{"compound": "α-cristobalite SiO2(101) surface with 4.9 single silanol groups per nm²", "system": "band of the O-H stretch of OH bonded to Si (3 modes per cell) at the reacting site before the step O-H* + Si(nPr)(OMe)3 → O-Si(nPr)(OMe)2* + MeOH, simulation cell of 1.6 nm²", "method": "rev-vdW-DF2", "remark": "not checked against measurements", "infrared intensity (per cell, field normal to the surface) [km/mol]": 7.2}
{"compound": "gas-phase reaction Rh(hfac)(chd) → Rh(hfac) + chd", "system": "chd: 1,3-cyclohexadiene, hfac: hexafluoroacetylacetonato", "method": "a collision-limit estimate on r²SCAN-D4//PBE0-D3(BJ)", "remark": "not checked against measurements; a ground state's spin is unsure", "log10 of an upper bound on the high-pressure rate constant in s⁻¹ (200 °C)": -17.1, "log10 of an upper bound on the high-pressure rate constant in s⁻¹ (300 °C)": -10.4, "log10 of an upper bound on the high-pressure rate constant in s⁻¹ (400 °C)": -5.8}
{"compound": "B3-type AlN with cation-site occupancies of 25% Ca and 25% Zr", "system": "relaxed lattice parameters and positions (zero stress), one Al24Ca12Zr12N48 SQS, no configurational averaging", "method": "LDA", "remark": "the same calculation in HSE06 missed its lab check", "calculated band gap (counting any defect levels) [eV]": 1.42}
{"compound": "gas-phase oxidative addition Ir(EtCp) + CH4 → IrH(EtCp)(CH3)", "method": "PBE0-D3(BJ)//ωB97X-D3(BJ)", "remark": "the same calculation in ωB97M-V missed its lab check on transition metals' reaction enthalpies; strong spin-orbit coupling is left out", "reaction enthalpy at 298 K [kJ/mol]": -216.4}
{"compound": "GaH2(NH3) + H⁺ + 2e⁻ channel in the electron ionization of gas-phase GaH3(NH3)", "method": "CCSD(T)//ωB97X-D3(BJ)", "remark": "not checked against measurements", "thermochemical threshold energy at 0 K [eV]": 17.17}
{"compound": "Cl atom loss from gaseous SnCl2 to form SnCl", "method": "PBE0-D3(BJ)//ωB97X-D3(BJ)", "remark": "not checked against measurements", "bond dissociation energy at 0 K [eV]": 3.92}
{"compound": "ZrO2:Gd (Pca2₁, 6.25% cation-site substitution, 1.56% of O sites vacant for charge balance)", "system": "film orientation (111), biaxial strain +2%, alloy model: one Zr30Gd2O63 SQS, domain state: single, tensor axes: 1 = long axis, 3 = P direction from the fluorite reference", "method": "r²SCAN+rVV10", "remark": "not checked against measurements; functionals disagree widely", "piezoelectric constant e33 [C/m²]": -0.73}
{"compound": "freestanding β-phase ZrNCl monolayer with one Zr atom replaced by Re", "method": "HSE06", "remark": "such values missed their lab check", "transition level above valence band (+2/+1) [eV]": 0.78, "transition level below conduction band (+2/+1) [eV]": 2.11, "transition level relative to the vacuum level (+2/+1) [eV]": -6.65}
{"compound": "Mo", "space_group": "Im-3m, No. 229", "system": "free-standing (100) slab, 1.1 nm thick,, 7 atomic layers thick, top surface covered by an ordered chlorine overlayer at 10.1 atoms nm⁻², T = 300 K, current ∥ [001]", "method": "r²SCAN", "remark": "not checked against measurements; its moments are unsure; the adsorbed atoms are so close that they probably repel and overlap; a lower magnetic state may have been missed", "ballistic conductance per width [G₀/nm]": 12.5, "ballistic conductance per cross-sectional area [×10¹⁵ S/m²]": 0.878, "ratio to the bulk's ballistic conductance per area": 0.713, "ratio to the bulk's conductivity (at the same constant relaxation time)": 0.407}
{"compound": "isolated neutral I–Au diatomic system", "system": "energies in the center-of-mass system, collision at zero impact parameter, lowest state found", "method": "scalar-relativistic PBE0", "remark": "not checked against measurements", "distance of closest approach (at 1 eV) [Å]": 1.988, "distance of closest approach (at 3 eV) [Å]": 1.908, "distance of closest approach (at 10 eV) [Å]": 1.746, "distance of closest approach (at 30 eV) [Å]": 1.538, "distance of closest approach (at 100 eV) [Å]": 1.275, "distance of closest approach (at 300 eV) [Å]": 1.032}
{"compound": "amorphous HfO2 film surface with an areal OH density of 6.7/nm²", "system": "reaction imidazole → N2C3H3* + H* (by N-H scission), supercell area of 1.19 nm²", "method": "optB88-vdW//r²SCAN+rVV10", "remark": "r2SCAN+rVV10 missed its lab check on barriers; one patch of a glass that a learned potential made", "activation barrier (from the adsorbed state) [eV]": 0.77, "transition-state energy (relative to the separated reactants) [eV]": -0.76}
{"compound": "amorphous indium gallium zinc oxide with an atomic ratio of In:Ga:Zn = 5:1:6", "system": "In atom (bonded to 5 O; 3.75 Å from the defect) at an O vacancy holding two H (charge +2; as one H on metal and a hydroxyl; the missing O was bonded to 1 In, 1 Ga and 1 Zn; nearest metals Zn at 1.7 Å, Ga at 2.0 Å, In at 2.8 Å, Zn at 3.3 Å and Zn at 3.3 Å)", "method": "r²SCAN", "remark": "not checked against measurements; a learned potential made the glass; without the cell's charged background, about 0.2 eV higher per unit of positive charge; with the core hole its sign may differ", "initial-state In 1s binding-energy shift (relative to its element's mean in the defect-free film) [eV]": -0.07, "initial-state In 1s binding-energy shift (relative to the same atom without the defect) [eV]": -0.10}
{"compound": "MFM capacitor at V = 0 (film: Pca21 Hf0.5Zr0.5O2 (001), both electrodes: Cu (110))", "system": "8 cation layers, ordered cation arrangement, fcc copper pseudomorphic to the film, single ferroelectric domain, abrupt junctions, P relative to centrosymmetric cubic fluorite", "method": "PBEsol with a finer k-mesh on r²SCAN+rVV10 geometries", "remark": "the same calculation in r2SCAN+rVV10 missed its lab check; includes any change in the interface's bonding", "change in the electron barrier on polarization switching (pointing away from the electrode minus toward it) [eV]": -0.10}
{"compound": "regular Hf-O bond near the interface of monoclinic HfO2(001) on amorphous SiO2", "system": "0.3 Å into the monoclinic HfO2 from interface 1, total charge 0, reaction: Hf-O + H2 → Hf-H + H-O", "method": "r²SCAN+rVV10", "remark": "one path at one site in one model; not checked against measurements", "forward barrier [eV]": 1.69, "reverse barrier [eV]": 0.53, "reaction energy (final less initial state) [eV]": 1.17}
{"compound": "F* on Si-terminated tetragonal MoSi2(112)", "method": "detailed balance with unit sticking on optB88-vdW//rev-vdW-DF2", "remark": "the same calculation in rev-vdW-DF2 missed its lab check on binding energies", "log10 of the desorption rate constant in s⁻¹ (200 °C)": -44.5, "log10 of the desorption rate constant in s⁻¹ (300 °C)": -34.2, "log10 of the desorption rate constant in s⁻¹ (400 °C)": -27.0}
{"compound": "C", "space_group": "Fd-3m", "system": "under a constant hydrostatic pressure of 4 GPa, in tension along [100], other stresses relaxed, stress and strain counted from the hydrostatic state", "method": "r²SCAN", "strain enthalpy (at 30% tensile strain) [meV/atom]": 1346.1}